Relaxed structures from a DFT study of these cases:
- a 2-atom Re cluster on α-cristobalite SiO2(101) with 4.9 F per nm²
- a single Re adatom on α-cristobalite SiO2(101) with 4.9 F per nm²
- a 3-atom Re cluster on α-cristobalite SiO2(101) with 4.9 F per nm²
- a 4-atom Re cluster on α-cristobalite SiO2(101) with 4.9 F per nm²
- a 5-atom Re cluster on α-cristobalite SiO2(101) with 4.9 F per nm²
- a 6-atom Re cluster on α-cristobalite SiO2(101) with 4.9 F per nm²

They can include metastable forms and reference structures, such as a clean host or a free molecule. Learned potentials proposed many of the starting structures, and made any amorphous part.

A slab (F8H8O56Re5Si32, net moment 1 μB), relaxed in rev-vdW-DF2 with the first 40 atoms held:
109
Lattice="12.8567 0 0 -2.0524 12.6918 0 0 0 26.7" pbc="T T F"
H 7.08 2.814 2
H 3.353 5.987 2
H -0.375 9.16 2
H 8.755 12.333 2
H 1.73 0.184 2.474
H 10.859 3.357 2.474
H 7.132 6.53 2.474
H 3.405 9.703 2.474
O 5.86 1.102 3.332
O 2.133 4.275 3.332
O 11.262 7.448 3.332
O 7.535 10.621 3.332
Si 6.589 2.542 3.355
Si 2.862 5.715 3.355
Si -0.866 8.888 3.355
Si 8.264 12.061 3.355
Si 2.254 0.294 3.843
O 9.267 0.518 3.774
Si 11.383 3.467 3.843
O 5.539 3.691 3.774
Si 7.656 6.64 3.843
O 1.812 6.864 3.774
Si 3.929 9.813 3.843
O 10.941 10.037 3.774
O 0 2.816 3.898
O 9.129 5.989 3.898
O 5.402 9.162 3.898
O 1.675 12.335 3.898
Si 5.232 0.017 4.345
O 2.383 1.84 4.29
Si 1.505 3.19 4.345
O 11.512 5.013 4.29
Si 10.634 6.363 4.345
O 7.785 8.186 4.29
Si 6.907 9.536 4.345
O 4.058 11.359 4.29
O 7.806 2.578 4.414
O 4.078 5.75 4.414
O 0.351 8.923 4.414
O 9.48 12.096 4.414
Si 9.105 1.715 4.864
O 10.415 2.675 4.893
Si 5.376 4.885 4.873
O 6.689 5.843 4.892
Si 1.65 8.06 4.867
O 2.96 9.021 4.891
Si 10.779 11.234 4.864
O -0.767 12.195 4.892
O 5.274 0.647 5.845
O 1.517 3.834 5.84
O 10.676 7.017 5.836
O 6.939 10.186 5.839
O 8.888 1.119 6.358
O 5.175 4.283 6.376
O 1.434 7.46 6.36
O 10.565 10.633 6.355
Si 4.687 0.375 7.331
O 0.204 2.114 7.338
Si 0.933 3.566 7.329
O 9.369 5.281 7.285
Si 10.095 6.742 7.324
O 5.578 8.473 7.277
Si 6.342 9.907 7.324
O 1.873 11.633 7.334
O 3.624 1.558 7.684
O -0.121 4.727 7.74
O 9.017 7.887 7.723
O 5.298 11.086 7.727
O 10.97 0.574 7.934
Si 9.502 1.261 7.86
O 7.273 3.789 7.935
Si 5.803 4.48 7.873
O 3.511 6.931 7.939
Si 2.043 7.617 7.866
O -0.217 10.1 7.941
Si -1.686 10.787 7.859
O 5.959 6.054 8.217
O 9.693 2.828 8.27
Si 8.798 4.165 8.302
Si 5.018 7.371 8.336
O 2.215 9.182 8.273
O -1.508 12.351 8.271
O 5.875 0.441 8.434
Si 12.481 0.987 8.352
O 2.158 3.626 8.398
O 11.28 6.788 8.43
O 7.539 9.933 8.424
Si 1.296 10.509 8.354
Si 3.441 2.732 8.78
Si -0.269 5.919 8.842
Si 8.855 9.078 8.824
Si 5.135 12.264 8.838
O 8.498 0.521 8.888
O 4.792 3.664 8.889
O 1.039 6.865 8.887
O 10.161 10.033 8.875
F 12.522 1.565 9.826
F 8.954 4.816 9.778
F 5.088 8.048 9.767
F 1.338 11.094 9.825
F 3.261 2.115 10.227
F -0.499 5.298 10.274
F 8.663 8.452 10.262
F 4.922 11.639 10.27
Re 5.22 4.191 11.199
Re 7.251 5.27 11.42
Re 4.893 6.029 12.487
Re 7.198 5.247 13.703
Re 5.207 4.148 13.764

A slab (F8H8O56Re6Si32, net moment 2 μB), relaxed in r2SCAN+rVV10 with the first 40 atoms held:
110
Lattice="12.8567 0 0 -2.0524 12.6918 0 0 0 26.7" pbc="T T F"
H 7.08 2.814 2
H 3.353 5.987 2
H -0.375 9.16 2
H 8.755 12.333 2
H 1.73 0.184 2.474
H 10.859 3.357 2.474
H 7.132 6.53 2.474
H 3.405 9.703 2.474
O 5.86 1.102 3.332
O 2.133 4.275 3.332
O 11.262 7.448 3.332
O 7.535 10.621 3.332
Si 6.589 2.542 3.355
Si 2.862 5.715 3.355
Si -0.866 8.888 3.355
Si 8.264 12.061 3.355
Si 2.254 0.294 3.843
O 9.267 0.518 3.774
Si 11.383 3.467 3.843
O 5.539 3.691 3.774
Si 7.656 6.64 3.843
O 1.812 6.864 3.774
Si 3.929 9.813 3.843
O 10.941 10.037 3.774
O 0 2.816 3.898
O 9.129 5.989 3.898
O 5.402 9.162 3.898
O 1.675 12.335 3.898
Si 5.232 0.017 4.345
O 2.383 1.84 4.29
Si 1.505 3.19 4.345
O 11.512 5.013 4.29
Si 10.634 6.363 4.345
O 7.785 8.186 4.29
Si 6.907 9.536 4.345
O 4.058 11.359 4.29
O 7.806 2.578 4.414
O 4.078 5.75 4.414
O 0.351 8.923 4.414
O 9.48 12.096 4.414
Si 9.103 1.718 4.844
Si 1.649 8.065 4.849
Si 10.778 11.239 4.845
O 10.406 2.675 4.866
Si 5.376 4.885 4.855
O 6.678 5.845 4.864
O 2.953 9.02 4.864
O -0.774 12.194 4.865
O 5.277 0.645 5.829
O 1.509 3.838 5.824
O 10.667 7.014 5.824
O 6.932 10.187 5.824
O 8.898 1.122 6.327
O 5.204 4.263 6.343
O 1.457 7.485 6.343
O 10.573 10.654 6.331
Si 4.679 0.424 7.307
O 0.157 2.19 7.335
Si 0.917 3.614 7.306
O 9.311 5.379 7.318
Si 10.08 6.804 7.309
O 5.497 8.611 7.318
Si 6.332 9.997 7.308
O 1.848 11.703 7.34
O 3.64 1.626 7.613
O -0.095 4.803 7.695
O 9.05 7.987 7.675
O 5.338 11.21 7.675
Si 9.493 1.317 7.818
Si 5.803 4.531 7.832
Si -1.701 10.854 7.828
O 10.95 0.635 7.926
Si 2.011 7.687 7.852
O -0.24 10.18 7.936
O 7.266 3.864 7.96
O 5.912 6.129 8.004
O 3.477 7.025 7.994
O 9.683 2.89 8.148
O 2.171 9.249 8.223
O -1.534 12.419 8.192
Si 12.458 1.041 8.321
Si 8.796 4.213 8.288
Si 5.003 7.417 8.266
Si 1.269 10.575 8.335
O 5.859 0.496 8.402
O 2.145 3.651 8.357
O 11.267 6.824 8.397
O 7.526 9.98 8.391
Si 3.431 2.772 8.716
O 4.759 3.731 8.828
Si -0.28 5.976 8.798
Si 8.855 9.156 8.779
O 10.135 10.128 8.837
Si 5.135 12.361 8.798
O 8.474 0.632 8.853
O 1 6.943 8.853
F 12.519 1.585 9.791
F 9.074 4.747 9.78
F 5.183 7.972 9.764
F 1.329 11.13 9.8
F 3.277 2.131 10.135
F -0.5 5.336 10.207
F 8.663 8.518 10.193
F 4.938 11.692 10.196
Re 5.321 4.186 11.019
Re 7.55 4.96 11.549
Re 5.688 6.505 11.62
Re 6.391 3.494 13.067
Re 4.529 5.035 13.135
Re 6.767 5.822 13.652

A slab (F8H8O56Re6Si32, net moment 2 μB), relaxed in r2SCAN+rVV10 with the first 40 atoms held:
110
Lattice="12.8567 0 0 -2.0524 12.6918 0 0 0 26.7" pbc="T T F"
H 7.08 2.814 2
H 3.353 5.987 2
H -0.375 9.16 2
H 8.755 12.333 2
H 1.73 0.184 2.474
H 10.859 3.357 2.474
H 7.132 6.53 2.474
H 3.405 9.703 2.474
O 5.86 1.102 3.332
O 2.133 4.275 3.332
O 11.262 7.448 3.332
O 7.535 10.621 3.332
Si 6.589 2.542 3.355
Si 2.862 5.715 3.355
Si -0.866 8.888 3.355
Si 8.264 12.061 3.355
Si 2.254 0.294 3.843
O 9.267 0.518 3.774
Si 11.383 3.467 3.843
O 5.539 3.691 3.774
Si 7.656 6.64 3.843
O 1.812 6.864 3.774
Si 3.929 9.813 3.843
O 10.941 10.037 3.774
O 0 2.816 3.898
O 9.129 5.989 3.898
O 5.402 9.162 3.898
O 1.675 12.335 3.898
Si 5.232 0.017 4.345
O 2.383 1.84 4.29
Si 1.505 3.19 4.345
O 11.512 5.013 4.29
Si 10.634 6.363 4.345
O 7.785 8.186 4.29
Si 6.907 9.536 4.345
O 4.058 11.359 4.29
O 7.806 2.578 4.414
O 4.078 5.75 4.414
O 0.351 8.923 4.414
O 9.48 12.096 4.414
Si 9.103 1.718 4.843
Si 1.649 8.065 4.849
Si 10.778 11.239 4.844
O 10.406 2.675 4.866
Si 5.376 4.883 4.857
O 6.677 5.844 4.863
O 2.953 9.019 4.864
O -0.774 12.194 4.864
O 5.276 0.645 5.83
O 1.509 3.838 5.824
O 10.667 7.015 5.824
O 6.934 10.186 5.825
O 8.897 1.119 6.325
O 5.203 4.258 6.342
O 1.454 7.489 6.344
O 10.574 10.655 6.331
Si 4.673 0.414 7.303
O 0.143 2.183 7.316
Si 0.908 3.605 7.301
O 9.305 5.379 7.312
Si 10.077 6.803 7.307
O 5.48 8.619 7.31
Si 6.327 9.998 7.306
O 1.85 11.688 7.325
O 3.624 1.607 7.614
O -0.104 4.793 7.694
O 9.048 7.986 7.675
O 5.34 11.217 7.67
Si 9.487 1.316 7.817
Si 5.798 4.53 7.835
Si -1.707 10.856 7.829
O 10.94 0.63 7.937
Si 2.003 7.683 7.856
O -0.246 10.182 7.945
O 7.263 3.862 7.954
O 5.907 6.133 7.981
O 3.47 7.024 7.998
O 9.681 2.891 8.141
O 2.159 9.242 8.24
O -1.54 12.42 8.197
Si 12.45 1.042 8.316
Si 8.792 4.211 8.278
Si 4.997 7.416 8.252
Si 1.265 10.574 8.335
O 5.846 0.487 8.406
O 2.128 3.629 8.362
O 11.261 6.817 8.398
O 7.514 9.969 8.395
Si 3.422 2.758 8.713
O 4.748 3.72 8.818
Si -0.287 5.966 8.797
Si 8.851 9.154 8.78
O 10.125 10.133 8.834
Si 5.129 12.362 8.796
O 8.461 0.643 8.852
O 0.995 6.93 8.852
F 12.522 1.603 9.779
F 9.078 4.743 9.773
F 5.19 7.97 9.753
F 1.332 11.15 9.792
F 3.281 2.125 10.137
F -0.507 5.325 10.205
F 8.667 8.517 10.194
F 4.939 11.688 10.193
Re 5.313 4.181 11.004
Re 7.55 4.96 11.495
Re 5.692 6.513 11.55
Re 6.402 3.529 13.055
Re 4.544 5.077 13.108
Re 6.79 5.868 13.586

A slab (F8H8O56Re6Si32), relaxed in r2SCAN+rVV10 with the first 40 atoms held:
110
Lattice="12.8567 0 0 -2.0524 12.6918 0 0 0 26.7" pbc="T T F"
H 7.08 2.814 2
H 3.353 5.987 2
H -0.375 9.16 2
H 8.755 12.333 2
H 1.73 0.184 2.474
H 10.859 3.357 2.474
H 7.132 6.53 2.474
H 3.405 9.703 2.474
O 5.86 1.102 3.332
O 2.133 4.275 3.332
O 11.262 7.448 3.332
O 7.535 10.621 3.332
Si 6.589 2.542 3.355
Si 2.862 5.715 3.355
Si -0.866 8.888 3.355
Si 8.264 12.061 3.355
Si 2.254 0.294 3.843
O 9.267 0.518 3.774
Si 11.383 3.467 3.843
O 5.539 3.691 3.774
Si 7.656 6.64 3.843
O 1.812 6.864 3.774
Si 3.929 9.813 3.843
O 10.941 10.037 3.774
O 0 2.816 3.898
O 9.129 5.989 3.898
O 5.402 9.162 3.898
O 1.675 12.335 3.898
Si 5.232 0.017 4.345
O 2.383 1.84 4.29
Si 1.505 3.19 4.345
O 11.512 5.013 4.29
Si 10.634 6.363 4.345
O 7.785 8.186 4.29
Si 6.907 9.536 4.345
O 4.058 11.359 4.29
O 7.806 2.578 4.414
O 4.078 5.75 4.414
O 0.351 8.923 4.414
O 9.48 12.096 4.414
Si 9.103 1.721 4.844
Si 1.644 8.058 4.835
O 10.409 2.674 4.866
Si 5.377 4.893 4.854
O 6.685 5.841 4.859
O 2.943 9.02 4.865
Si 10.782 11.238 4.851
O -0.774 12.196 4.865
O 5.26 0.659 5.827
O 1.553 3.828 5.829
O 10.663 7.01 5.827
O 6.926 10.18 5.827
O 8.912 1.136 6.334
O 5.198 4.294 6.339
O 1.399 7.413 6.298
O 10.64 10.655 6.355
Si 4.72 0.48 7.33
Si 1.019 3.595 7.326
Si 10.141 6.798 7.334
Si 6.387 9.931 7.336
O 0.256 2.178 7.37
O 9.425 5.362 7.422
O 5.686 8.505 7.42
O 1.861 11.768 7.403
O 3.643 6.969 7.625
O 3.701 1.666 7.709
O -0.032 4.771 7.702
Si 2.204 7.632 7.684
O 9.126 7.972 7.748
O 5.361 11.127 7.728
Si 9.534 1.324 7.814
Si 5.828 4.535 7.818
O 11.004 0.658 7.884
O 7.292 3.831 7.879
O 2.252 9.229 7.941
Si -1.646 10.855 7.858
O -0.175 10.198 8.031
O 9.699 2.882 8.204
O 6.012 6.076 8.188
O -1.495 12.416 8.236
Si 12.499 1.042 8.329
Si 8.784 4.201 8.338
O 11.421 6.885 8.341
Si 1.374 10.516 8.255
O 5.943 0.498 8.375
O 2.221 3.689 8.395
O 7.642 10.056 8.359
Si 5.042 7.39 8.483
Si -0.168 5.994 8.721
O 8.551 0.58 8.848
Si 3.544 2.851 8.8
O 1.22 6.877 8.81
Si 8.908 9.178 8.801
Si 5.195 12.332 8.783
O 4.846 3.776 8.857
O 10.221 10.11 8.88
F 12.515 1.577 9.808
F 8.817 4.691 9.832
F 1.631 10.897 9.817
F 3.311 2.215 10.214
F -0.283 5.49 10.211
F 8.665 8.582 10.232
F 4.955 11.772 10.23
Re 4.318 7.956 10.845
Re 2.061 7.148 10.899
Re 2.525 9.45 11.445
Re 3.652 6.419 12.633
F 4.277 4.74 13.198
Re 1.829 7.914 13.175
Re 4.063 8.743 13.158

A slab (F8H8O56Re6Si32, net moment 2 μB), relaxed in PBEsol with the first 40 atoms held:
110
Lattice="12.8567 0 0 -2.0524 12.6918 0 0 0 26.7" pbc="T T F"
H 7.08 2.814 2
H 3.353 5.987 2
H -0.375 9.16 2
H 8.755 12.333 2
H 1.73 0.184 2.474
H 10.859 3.357 2.474
H 7.132 6.53 2.474
H 3.405 9.703 2.474
O 5.86 1.102 3.332
O 2.133 4.275 3.332
O 11.262 7.448 3.332
O 7.535 10.621 3.332
Si 6.589 2.542 3.355
Si 2.862 5.715 3.355
Si -0.866 8.888 3.355
Si 8.264 12.061 3.355
Si 2.254 0.294 3.843
O 9.267 0.518 3.774
Si 11.383 3.467 3.843
O 5.539 3.691 3.774
Si 7.656 6.64 3.843
O 1.812 6.864 3.774
Si 3.929 9.813 3.843
O 10.941 10.037 3.774
O 0 2.816 3.898
O 9.129 5.989 3.898
O 5.402 9.162 3.898
O 1.675 12.335 3.898
Si 5.232 0.017 4.345
O 2.383 1.84 4.29
Si 1.505 3.19 4.345
O 11.512 5.013 4.29
Si 10.634 6.363 4.345
O 7.785 8.186 4.29
Si 6.907 9.536 4.345
O 4.058 11.359 4.29
O 7.806 2.578 4.414
O 4.078 5.75 4.414
O 0.351 8.923 4.414
O 9.48 12.096 4.414
Si 9.106 1.718 4.855
O 10.413 2.677 4.883
Si 5.378 4.882 4.876
O 6.684 5.845 4.879
Si 1.653 8.065 4.861
O 2.959 9.022 4.881
Si 10.781 11.238 4.856
O -0.768 12.195 4.881
O 5.28 0.637 5.841
O 1.508 3.832 5.837
O 10.667 7.005 5.838
O 6.936 10.184 5.835
O 8.898 1.128 6.35
O 5.205 4.273 6.379
O 1.454 7.492 6.365
O 10.572 10.658 6.353
Si 4.679 0.422 7.326
Si 0.912 3.611 7.324
Si 10.08 6.806 7.332
O 5.474 8.627 7.341
Si 6.333 10.004 7.326
O 0.137 2.191 7.364
O 9.291 5.386 7.358
O 1.844 11.699 7.375
O 3.634 1.631 7.619
O -0.102 4.81 7.71
O 9.054 8.002 7.69
O 5.344 11.232 7.686
Si 9.491 1.326 7.849
Si 5.802 4.544 7.887
Si 2.009 7.691 7.882
Si -1.702 10.863 7.856
O 10.942 0.62 7.973
O 7.26 3.841 8.002
O 5.937 6.155 8.02
O 3.473 7.011 8.031
O -0.243 10.17 7.975
O 9.7 2.902 8.19
O -1.52 12.429 8.235
Si 8.789 4.215 8.338
Si 5 7.427 8.301
O 2.181 9.252 8.276
O 5.852 0.507 8.437
Si 12.451 1.044 8.369
O 2.133 3.652 8.393
O 11.263 6.833 8.433
O 7.52 9.988 8.425
Si 1.265 10.577 8.386
Si 3.414 2.754 8.754
Si -0.281 5.974 8.83
Si 8.857 9.162 8.811
Si 5.135 12.369 8.828
O 8.467 0.658 8.9
O 4.743 3.728 8.877
O 1.001 6.948 8.897
O 10.133 10.148 8.882
F 12.515 1.587 9.848
F 9.072 4.744 9.845
F 5.177 8.007 9.806
F 1.32 11.132 9.86
F 3.235 2.077 10.161
F -0.499 5.33 10.246
F 8.668 8.521 10.234
F 4.939 11.693 10.233
Re 5.301 4.241 11.005
Re 7.542 5 11.57
Re 5.68 6.569 11.616
Re 6.347 3.556 13.068
Re 4.501 5.109 13.11
Re 6.74 5.88 13.65

A slab (F8H8O56Re6Si32, net moment 2 μB), relaxed in rev-vdW-DF2 with the first 40 atoms held:
110
Lattice="12.8567 0 0 -2.0524 12.6918 0 0 0 26.7" pbc="T T F"
H 7.08 2.814 2
H 3.353 5.987 2
H -0.375 9.16 2
H 8.755 12.333 2
H 1.73 0.184 2.474
H 10.859 3.357 2.474
H 7.132 6.53 2.474
H 3.405 9.703 2.474
O 5.86 1.102 3.332
O 2.133 4.275 3.332
O 11.262 7.448 3.332
O 7.535 10.621 3.332
Si 6.589 2.542 3.355
Si 2.862 5.715 3.355
Si -0.866 8.888 3.355
Si 8.264 12.061 3.355
Si 2.254 0.294 3.843
O 9.267 0.518 3.774
Si 11.383 3.467 3.843
O 5.539 3.691 3.774
Si 7.656 6.64 3.843
O 1.812 6.864 3.774
Si 3.929 9.813 3.843
O 10.941 10.037 3.774
O 0 2.816 3.898
O 9.129 5.989 3.898
O 5.402 9.162 3.898
O 1.675 12.335 3.898
Si 5.232 0.017 4.345
O 2.383 1.84 4.29
Si 1.505 3.19 4.345
O 11.512 5.013 4.29
Si 10.634 6.363 4.345
O 7.785 8.186 4.29
Si 6.907 9.536 4.345
O 4.058 11.359 4.29
O 7.806 2.578 4.414
O 4.078 5.75 4.414
O 0.351 8.923 4.414
O 9.48 12.096 4.414
Si 9.104 1.714 4.862
O 10.414 2.675 4.892
Si 5.376 4.88 4.877
O 6.685 5.845 4.89
Si 1.65 8.062 4.867
O 2.961 9.021 4.891
Si 10.78 11.235 4.863
O -0.766 12.195 4.891
O 5.28 0.648 5.842
O 1.51 3.844 5.836
O 10.668 7.018 5.837
O 6.936 10.194 5.836
O 8.888 1.108 6.353
O 5.191 4.252 6.373
O 1.441 7.474 6.367
O 10.565 10.642 6.357
Si 4.668 0.42 7.323
O 0.15 2.167 7.338
Si 0.904 3.606 7.321
O 9.291 5.358 7.318
Si 10.063 6.794 7.324
O 5.486 8.588 7.308
Si 6.318 9.988 7.321
O 1.842 11.684 7.35
O 3.616 1.627 7.622
O -0.13 4.792 7.71
O 9.017 7.978 7.689
O 5.307 11.201 7.69
Si 9.492 1.297 7.853
Si 5.796 4.51 7.876
Si 2.01 7.663 7.884
Si -1.7 10.833 7.863
O 10.95 0.593 7.96
O 7.258 3.814 8.006
O 3.477 6.973 8.011
O -0.237 10.137 7.97
O 5.942 6.116 8.057
O 9.704 2.877 8.19
O -1.511 12.404 8.24
Si 8.794 4.198 8.323
Si 5.003 7.403 8.291
O 2.196 9.23 8.271
O 5.841 0.503 8.442
Si 12.461 1.026 8.356
O 2.124 3.657 8.398
O 11.243 6.824 8.436
O 7.503 9.981 8.431
Si 1.275 10.558 8.373
Si 3.405 2.753 8.763
Si -0.301 5.958 8.836
Si 8.836 9.141 8.818
Si 5.116 12.346 8.836
O 8.468 0.617 8.902
O 4.743 3.72 8.892
O 0.993 6.923 8.899
O 10.127 10.114 8.883
F 12.52 1.595 9.831
F 9.067 4.761 9.817
F 5.17 7.995 9.79
F 1.334 11.132 9.845
F 3.218 2.067 10.171
F 8.642 8.492 10.241
F 4.913 11.665 10.244
F -0.523 5.307 10.254
Re 5.308 4.215 11.088
Re 7.556 4.987 11.658
Re 5.679 6.553 11.713
Re 6.362 3.519 13.159
Re 4.496 5.072 13.208
Re 6.746 5.856 13.758
